ordered Mg0.4Zn0.6S0.2Se0.8 (Imm2, No. 44), (010) surface, 8.1 Å film / GAM / computed lowest direct bandgap: 2.252 eV
LiUN2 (I41/amd, No. 141), substitutional C on the N site (C_N), 1 in 16 / DFT-PBEsol / substitution energy: 2.71 eV
La3ZnIn2 (P4/mmm), (110) surface, 5.3 Å film / HSE03+SOC / computed energy band gap: 0.00 eV
V6Ir3Rh (Amm2) / DFT-r2SCAN / density ρ: 12.00 g cm⁻³ / average nearest-neighbour interatomic distance: 2.532 Å / lattice constant a: 4.144 Å / b lattice parameter: 4.152 Å / unit-cell edge length c: 15.85 Å / average distance between Rh and its 4 nearest neighbours: 2.532 Å
Mg3AuN (Pm-3m, No. 221), neutral vacancy on the Au sublattice (V_Au), 40-atom cell, from the pure elements / DFT-HSE06 (remark: doubtful: it includes the strain energy of another functional's geometry) / E_form: 1.76 eV
Sc3Zn2In (P4/mmm, No. 123), (110) surface, 11.7 Å film / DFT (LDA) / density of states within about 0.2 eV of the Fermi energy: 1.022 states/eV per atom
SrPdSi3 (I4mm, No. 107), (100) surface, 10.7 Å film / HSEsol (remark: doubtful: it includes the strain energy of another functional's geometry) / surface energy per unit area: 0.96 J m-2
MgSnFeF6 (C2, No. 5), neutral vacancy on the F sublattice (V_F) (site 1 of 3), 27-atom cell, from the pure elements / DFT-r2SCAN / E_form: 5.22 eV
NdP5 (P21/m, No. 11), (001) surface, 10.4 Å film / N12 (remark: doubtful: it includes the strain energy of another functional's geometry) / surface energy per unit area: 0.77 J m-2
Ba2SrS3 (P-3m1), (10-10) surface, 15.2 Å film / DFT-HSE06 / surface energy per unit area: 0.94 J m-2
Sr3Ga3Al2 (P21/m), neutral Sr interstitial, 32-atom cell, from the pure elements / r²SCAN+SOC (remark: doubtful: it includes the strain energy of another functional's geometry) / E_form: 2.73 eV
Fr4RbBr5 (Immm) / DFT-r2SCAN / computed lowest direct bandgap: 4.455 eV